Calculated properties

| crystal | symmetry | system | method | remark | result |
|---|---|---|---|---|---|
| Cd2Sn2ZnSe5 | R3m | - | HSE06 | - | theoretical smallest valence-to-conduction band gap at the same k-point 1.102 eV |
| HfV2C2 | R-3m | - | r²SCAN | without LO-TO splitting | highest-frequency Γ mode without LO–TO splitting 625 cm^-1 |
| Li2O | Fm-3m | +4.5% uniaxial strain along [001], other dimensions held | DSH | - | theoretical smallest valence-to-conduction band gap at the same k-point 8.903 eV |
| Ba3SiS4O | R3m | - | PBEsol+U | - | mean atomic volume 27.0 Å3/atom |
| TaIrSi | F-43m | - | BLYP | - | polycrystalline Poisson's ratio ν (Hill average) 0.324; longitudinal sound speed in the polycrystalline material 5.003 km s⁻¹; transverse wave speed cT in a polycrystalline solid 2.554 km s⁻¹; Debye temperature ΘD from the average sound velocity 323.7 K |
| TaRuNiZn | F-43m | - | LAK | - | mean atomic volume 14.4 Å3/atom |
| ZrIrSi | Pnma | - | LDA | - | mean atomic volume 15.5 Å3/atom |
| SrCaO2 | I41/amd | - | rigid-ion Morse (force field) | - | bulk modulus 93 GPa |